First-principles data

Q: What does PBEsol give for monoclinic GaAlO3?
A: The E_form is -2.51 eV/atom.

Q: What does PBE+U give for Ba2NiSn2O7 (P1)?
A: The E_form is -2.25 eV/atom.

Task: estimate the SevenNet-l3i5 (machine-learned potential) result for wurtzite ZnTe (initially wurtzite).
Answer: E_form -0.48 eV/atom
Experiment gives ZnTe (F-43m) a formation enthalpy of -28.1 kcal/mol (298 K).

Task: estimate the LDA result for Si6C5Ge (P3m1) (remark: doubtful: it includes the strain energy of another functional's geometry).
Answer: E_form -0.06 eV/atom

Q: What does PBEsol give for GeSb2Se2Te2 (I-4m2)?
A: The E_form is -0.07 eV/atom.

Q: What does optB86b-vdW give for Pt2Pd3Ge2Si3 (P3m1) (remark: doubtful: it includes the strain energy of another functional's geometry)?
A: The E_form is -0.19 eV/atom.

Task: estimate the PET-OMat-S (machine-learned potential) result for MnFe2CoNi8 (P4/mmm).
Answer: E_form -0.08 eV/atom

Q: What does MACE-MPA-0 (machine-learned potential) give for CaZrO3 (Cm)?
A: The E_form is -3.32 eV/atom.
In experiments on CaZrO3 (Pnma), the formation enthalpy is -1765.2 kJ/mol (298 K).

Task: estimate the MACE-MPA-0 (machine-learned potential) result for HfSi2C2Sn (P3m1).
Answer: E_form 0.36 eV/atom

Q: What does PW91 give for AlBNP (Cm) (remark: doubtful: it includes the strain energy of another functional's geometry)?
A: The E_form is -0.38 eV/atom.

Task: estimate the PBEsol result for CoIrPAs (Pmm2).
Answer: E_form -0.29 eV/atom

Q: What does BLYP give for CuZn5O6 (Cm) (remark: doubtful)?
A: The E_form is -1.40 eV/atom.